First-principles data

| Compound | System | Method | Remark | Mean static electronic polarizability [Å³] |
|---|---|---|---|---|
| gaseous AuCl(NH3) | name: amminechlorogold | ωB97M-V without VV10//ωB97X-D3(BJ) | not checked against measurements | 8.75 |
| gaseous RhH(PF3)3 | name: hydridotris(trifluorophosphine)rhodium | ωB97M-V without VV10//ωB97X-D3(BJ) | not checked against measurements | 16.1 |
| gaseous Ru(C2H4)(CO)3 | name: tricarbonyl(ethylene)ruthenium | ωB97M-V without VV10//ωB97X-D3(BJ) | not checked against measurements | 16.3 |
| gaseous GeMeCl2 | name: dichloro(methyl)germanium | ωB97M-V without VV10//ωB97X-D3(BJ) | not checked against measurements | 11.1 |